Calculated properties

formula	case	theory	result
transition state in the aqueous cleavage of the Ge-H bond of GeH2(GeH3)-H (a cluster model of germanium) by HF2⁻ with NH4⁺	3 further explicit waters, etchant at 1 mol/L, its parts already together, direct path with no adduct; at this point: Ge-F forms, Ge-H breaks and H transfer	B3LYP-D4/C-PCM	internuclear distance of the scissile Ge–H bond to the leaving group 1.820 Å; abs(ν_imag) 568 1/cm; internuclear distance of the nascent Ge–F bond 2.042 Å; bond angle between the attacking and departing groups 177 deg
the gas-phase ligand exchange RuCl4 + GeH4 → RuHCl3 + GeH3Cl	-	ωB97X-D3(BJ)	d(Ge–H) of the reacting bond in the second reactant 1.53 Å; MBO of the reacting Ge–H bond in reactant 2 0.96; q_Hirshfeld(Ge) in reactant 2 0.24 e
metathesis reaction GeH4 + SiCl4 → GeH3Cl + SiHCl3 in the gas phase	-	ωB97X-D3(BJ)	R_Ge–H (reacting bond in reactant 1) 1.53 Å; first-reactant Mayer bond order for the Ge–H bond that undergoes reaction 0.96; first reactant's Hirshfeld charge on germanium 0.24 e; d(Si–Cl) of the reacting bond in the second reactant 2.02 Å; MBO of the reacting Si–Cl bond in reactant 2 1.25; q_Hirshfeld(Si) in reactant 2 0.34 e